Computed values

Compound, Symmetry, Method, Remark, Energy of formation [eV per atom]
IrSn2, Fm-3m, r2SCAN, -, -0.3
NbSnS4, "P2/m, #10", LDA, doubtful: it includes the strain energy of another functional's geometry, -0.8